| formula | theory | total energy change from the initial state [eV] |
|---|---|---|
| HfO2: the (−111) surface of monoclinic HfO2 with 1 Cl, 1 O and 3 H added, structure 79bf36 | PBEsol | -5.23 |
| Si: the Si(001) surface with 4 Cl and 2 Si added, structure 1f934d | PBEsol | -1.24 |
| SiC: 4H-SiC with 1 C and 2 N added, structure f96e6e | r2SCAN meta-GGA | -2.56 |
| Ru: the Ru(0001) surface with 3 C and 1 O added, structure f691d8 | PBEsol | 0.44 |
| TiN: the TiN(001) surface with 1 C, 1 O and 2 H added, and 1 Ti removed, structure a44e29 | r2SCAN meta-GGA | -1.67 |
| SiO2: α-quartz with 2 C, 1 N and 1 H added, and 2 Si removed, structure b6b00a | r2SCAN meta-GGA | -0.71 |
| GaN: GaN with 2 N and 2 H added, in charge state +2, structure 69f789 | PBEsol | 1.87 |
| AlN: AlN with 1 B, 1 Sc and 1 H added, and 2 Al removed, in charge state −1, structure 922f94 | PBEsol | -1.52 |